Task: estimate the r²SCAN+rVV10 result for a (210) slab of altaite (PbTe).
Answer: ionisation energy 4.79 eV
As measured, PbTe (Fm-3m) has an ionisation energy of 5 eV (photoemission threshold).

Task: estimate the r²SCAN+U result for a (001) slab of Ca₂SrN₂ in Pbcn.
Answer: ionisation energy 2.01 eV

Q: What does r²SCAN give for the (0001) surface of Sc15HfO24 in R-3?
A: The ionisation energy is 2.94 eV.

Task: estimate the r²SCAN+rVV10 result for a (100) slab of AlBe₂SbTe₂ in Cmc2₁.
Answer: ionisation energy 5.31 eV

Q: What does r²SCAN give for a (100) slab of Be₂Zn₂₅S₂₆ in Imm2?
A: The ionisation energy is 5.49 eV.

Task: estimate the r²SCAN result for a (010) slab of SnSr₃SeS₃ in Pmn2₁.
Answer: ionisation energy 4.40 eV

Q: What does r²SCAN give for a (001) slab of SrBaGe in Pnma?
A: The ionisation energy is 2.02 eV.

Q: What does r²SCAN give for the (110) surface of Ta2O5 in C2/c?
A: The ionisation energy is 9.07 eV.